LDA gives Ca4Ge3Mg4Sn (I4mm) a mixing enthalpy with respect to P4/nmm CaMgSn and P4/nmm CaMgGe of 9.805 meV atom⁻¹.